Computed values

## α-cristobalite SiO2(101) at a hydroxyl coverage of 4.9 nm⁻² (one OH per silanol Si), reaction O-SiH3* + tBuOH → O-SiH2(OtBu)* + H2 (co-reactant's ligand exchange; following O-H* + SiH3(NiPr2) → O-SiH3* + HNiPr2; the grafted Si is bonded to one O of the surface), 1.63 nm² cell
HSE06-D3(BJ)//r2SCAN+rVV10 with a CCSD(T) cluster correction results
remark: not checked against measurements
reactant Ead (negative for exothermic adsorption): -0.95 eV
reaction energy after byproduct desorption, relative to the separated reactants: -1.36 eV
energy of the adsorbed products relative to the separated reactants, prior to desorption: -1.41 eV
desorption energy of the gaseous byproduct: 0.05 eV

## H-terminated Ge(111) (one H per surface Ge atom), etch step Br2(g) → Br (on a further Ge) + Br (on the site's own Ge), with the surface's Ge-Ge and Ge-Ge (the named bond) parted, and Ge-H formed (the first reaction of Br2 near the Ge-Ge back bond of (*Ge)3GeH), 1.25 nm² cell
r2SCAN+rVV10 results
remark: not checked against measurements
initial-state adsorption energy Ead (negative for binding): -0.41 eV
reaction energy ΔEr (product relative to isolated reactants): -0.51 eV

## (2×1)-reconstructed Si(100) carrying one Br on every dimer atom, etch step (*Si)2(*SiBr)SiBr + Cl(g) → (*Si)2SiBrCl + *SiBr• (Cl• breaking the Si-Si dimer bond), 1.18 nm² cell
HSE06-D3(BJ)//r2SCAN+rVV10 with a ωB97M-V cluster correction results
remark: not checked against measurements; without the halogen atom's spin-orbit coupling
binding energy of the reactant on the surface before reaction (negative if bound): -0.25 eV
ΔE from the separated reactants to the product: -1.06 eV